Computed values

Crystal; Space group; System; Theory; Remark; Result
IrPd2NiSi2; P3m1; (11-20) facet, thickness t = 7.9 Å; PET-OMat-S (machine-learned potential); -; E_surf 1.61 J/m²
PbHgTe2; P3m1; freestanding sheet, 3 ML; MS2; doubtful; ionization potential (IP) 4.97 eV
ordered Al4.5In1.5S7; Pm; -; optB88-vdW; doubtful: it includes the strain energy of another functional's geometry; E_mix (ref. In6S7 and Al6S7, both P21/m) -7.856 meV atom⁻¹
In2AlGaAs3Sb; Pmm2; In-site Pb, 1/8 substitution; BLYP; doubtful: it includes the strain energy of another functional's geometry; substitutional energy 1.03 eV
Pd3PtGe2Si2; Cm; -; r2SCAN; doubtful: it includes the strain energy of another functional's geometry; formation energy -0.49 eV/atom
WTiO4; P2_1/c; (001) facet, thickness t = 9.9 Å; PBEsol+U; -; ionization potential (IP) 4.96 eV
NiAsSe; P2_13; (001) facet, thickness t = 11.8 Å; PBE; -; E_surf 0.45 J/m²
MnCoCuAl; P4mm; (110) facet, thickness t = 8.3 Å; PBE; not the ground state; total magnetic moment per atom 1.14 Bohr magnetons per atom